Calculated properties

Task: estimate the DFT (PBEsol) result for the band of the O-H stretch of weakly hydrogen-bonded OH bonded to Si (2 modes per cell) at the reacting site before the step O-H* + HfCl4 → O-HfCl3* + HCl on α-cristobalite SiO2(101) with 4.9 single silanols per nm² (1.6 nm² cell).
Answer: avg. bond length (stretching bonds) 0.985 Å

Task: estimate the DFT (PBEsol) result for the band of the Si-As stretch of AsH2 bonded to Si (mixed with the motion of the slab's own bonds; one mode per cell) at the reacting site after the step AsH3(g) → AsH2* + H* (at the two atoms of one dimer (bare Si and bare Ge)) on clean Si(001)-(2×1) surface (2.4 nm² surface cell) (remark: the product may have lower forms).
Answer: avg. bond length (stretching bonds) 2.385 Å